Computed values

PET-MAD-S 1.6 (machine-learned potential) run on ordered BaMg₂Sn₁.₅Ge₀.₅ (space group #21), Au-for-Mg substitution (AuMg) (site 3 of 3), 1 in 12 finished: substitution energy = -0.2 eV
DFT (PBEsol) run on stannite HgCu₂GeS₄, Se-for-S substitution (SeS), 1 in 16 finished: substitution energy = 0.3 eV
PET-OMat-S (machine-learned potential) run on Al5As4Sb (space group Cm), Ge substituting for As (site 2 of 2), 1 in 12 finished: substitution energy = 1.5 eV
r2SCAN meta-GGA run on AuLaS₂ (space group #58), Cl-for-S substitution (ClS), 1 in 16 finished: substitution energy = 0.8 eV
r2SCAN+D3(BJ) run on V₃KO₈ (space group #11), Ba-for-K substitution (Ba_K), 1 in 4 finished: substitution energy = -3.3 eV
HSE06 hybrid DFT run on Cd2Zn4STe5 (space group P1), Li substituting for Zn (site 2 of 4), 1 in 8 (remark: doubtful: it includes the strain energy of another functional's geometry) finished: substitution energy = 0.4 eV
HSE06 hybrid DFT run on ordered Ga₀.₁₂₅Al₀.₈₇₅Sb (space group #156), Sn-for-Al substitution (SnAl) (site 3 of 7), 1 in 21 (remark: doubtful: it includes the strain energy of another functional's geometry) finished: substitution energy = 1.4 eV
DFT (PBEsol) run on ordered ScSe₀.₂₅S₀.₇₅ (space group #221), Hf-for-Sc substitution (HfSc) (next to 6 S), 1 in 16 (remark: doubtful) finished: substitution energy = 1.4 eV
PET-OMat-S (machine-learned potential) run on hexagonal GaP, Ir-for-Ga substitution (IrGa), 1 in 18 finished: substitution energy = 1.8 eV
DFT-LDA run on bixbyite In₂O₃, Rh-for-In substitution (RhIn) (site 1 of 2), 1 in 16 (remark: doubtful: it includes the strain energy of another functional's geometry) finished: substitution energy = 2.3 eV
r2SCAN meta-GGA run on ordered RbSbS₀.₅Se₁.₅ (space group #1), P-for-Se substitution (PSe) (site 1 of 3), 1 in 12 finished: substitution energy = 2.0 eV
DFT (PBEsol) run on Sn₆Rh₄La (space group #121), Pb-for-Sn substitution (PbSn) (site 1 of 2), 1 in 18 finished: substitution energy = 0.8 eV